DFT results

| crystal | space group | case | functional | remark | result |
|---|---|---|---|---|---|
| ZrSi2C3 | Pmm2 | neutral zirconium self-interstitial (Zr_i), calculated in a cell of 24 atoms | r²SCAN0 | - | theoretical largest energy gap near the Fermi level 0.863 eV; theoretical E_gap (HOMO-LUMO) 0.863 eV |
| La4BiAsPTe | P2/m | - | r2SCAN meta-GGA | - | cell length a 7.729 angstrom; lattice parameter b 4.459 angstrom; lattice constant c 7.856 angstrom; calculated density 6.476 g/cm3; average nearest-neighbor distance 3.113 angstrom; mean separation ⟨d⟩ between arsenic and its 6 closest neighbors 3.092 angstrom |
| WNi3(1 0 0) | I4/mmm | thickness t = 7.1 Å | GGA-PBEsol | - | surface formation energy 3.02 J/m2 |
| RhPtNiGa | F-43m | - | DFT-LDA | doubtful: it includes the strain energy of another functional's geometry | formation energy per atom -0.36 eV atom⁻¹ |
| 3R-YCuO2 | - | barium at the yttrium position (Ba_Y), site fraction 1/7 | LDA+U | - | net spin magnetic moment per cell 1 Bohr magnetons; largest single-site spin moment (m_max) 0.128 Bohr magnetons |
| WMoGe2(11-20) | P-6m2 | thickness t = 11.1 Å | r2SCAN meta-GGA | - | average nearest-neighbor distance 2.528 angstrom; slab thickness between the outermost nuclei 10.47 angstrom; minimum interatomic distance 2.404 angstrom |
| AgTe3I | Pmna | Se substituting for Te (3-fold site), 1 in 24 | r2SCAN meta-GGA | - | substitution energy E_sub 0.00 eV |
| Mg3ZrCu4 | R-3m | (10-10) surface, 6.4 Å film | r2SCAN meta-GGA | - | surface formation energy 1.49 J/m2 |
| Zr2AgIn | I4/mmm | neutral vacancy on the silver sublattice (V_Ag), calculated in a cell of 32 atoms | r2SCAN meta-GGA | - | average DOS within approximately ±0.4 eV of the Fermi level 0.943 states/eV per atom |
| Cs2NbClI5 | I4mm | neutral vacancy on the chlorine sublattice (V_Cl), calculated in a cell of 36 atoms | DFT-LDA | - | average DOS within approximately ±0.4 eV of the Fermi level 0.830 states/eV per atom |
| Cr3Si-type Nb3Rh | - | cobalt at the rhodium position (Co_Rh), site fraction 1/8 | HSE06 hybrid DFT | - | average DOS within approximately ±0.4 eV of the Fermi level 0.562 states/eV per atom |
| YScTe3(0 1 0) | P21/m | thickness t = 8.4 Å | optPBE-vdW | doubtful: it includes the strain energy of another functional's geometry | surface formation energy 0.61 J/m2 |